r2SCAN on HSE06 geometries gives the O–vacancy complex (O_C–v_Si) in 4H-SiC (space group P6_3mc, No. 186) (4H polytype, charge 0, spin 1, on the hexagonal site of C and the quasi-cubic site of Si, about Cs symmetry, nucleus: Si with 4 C at 1.82 to 1.90 Å, 1.82 Å from the atom with the most spin, mean of 2 alike, the higher in isotropic coupling's size of 2 such) a site spin magnetisation (Voronoi-cell integration) of 0.000 electrons.
DD-PBE0 on HSE06 geometries gives As replacing N in beta-Si3N4 (charge -1, spin 1/2, on the N site with 3 Si at a mean 1.74 Å, about C1 symmetry, nucleus: Si with 4 N at 1.73 to 1.76 Å, 3.17 Å from the atom with the most spin) (remark: this charge is never the stable one) a site spin magnetisation (Voronoi-cell integration) of 0.021 electrons.
r2SCAN on HSE06 geometries predicts that C replacing O in o-HfO2 (space group Pca2_1, No. 29) (charge +1, spin 1/2, on the O site with 4 Hf at a mean 2.18 Å, about C1 symmetry, nucleus: Hf with 6 O at 2.05 to 2.25 Å and 1 C at 2.36 Å, 2.36 Å from the atom with the most spin) (remark: the electron may be partly the host's own) has a site spin magnetisation (Voronoi-cell integration) of 0.053 electrons.
PBEsol on HSE06 geometries gives interstitial Tc in diamond cubic Si (space group Fd-3m) (charge -1, spin 1, about Td symmetry, nucleus: Si with 4 Si at 2.31 to 2.36 Å, 4.77 Å from the atom with the most spin, mean of 4 alike) (remark: sensitive to the k-mesh) a site spin magnetisation (Voronoi-cell integration) of 0.015 electrons.
PBEsol on HSE06 geometries predicts that C on O's site next to Sn on Si's site in alpha-quartz SiO2 (space group P3221) (charge +1, spin 1/2, about C1 symmetry, nucleus: Si with 4 O at 1.59 to 1.70 Å, 2.93 Å from the atom with the most spin) (remark: this charge is never the stable one) has a site spin magnetisation (Voronoi-cell integration) of 0.008 electrons.